Task: estimate the r2SCAN+rVV10 result for a freestanding HfO2 membrane with (101) faces and 5 cation layers, derived from the tetragonal P42/nmc polymorph (Miller indices referred to a 3.6 × 3.6 × 5.2 Å cell, 1 H2O adsorbed per 45 Å² surface cell on each side) (remark: not checked against measurements).
Answer: avg. cation Bader charge, cation layer no. 1 from surface, avg. of both faces 2.66 e, avg. cation Bader charge, cation layer no. 2 from surface, avg. of both faces 2.68 e and avg. cation Bader charge, cation layer no. 3 from surface, avg. of both faces 2.68 e